DFT results

| formula | system | theory | shortest oxygen–tungsten distance, from the molecule to the surface [Å] | shortest carbon–tungsten distance, from the molecule to the surface [Å] | max. Δd/d0 of the molecule's C-O bonds on adsorption [%] | q_Bader of the adsorbed molecule [e] |
|---|---|---|---|---|---|---|
| clean tungsten (110) surface | butanal adsorbed, 1.13 nm² supercell | r2SCAN+rVV10 | 2.07 | 2.24 | 20 | -1.05 |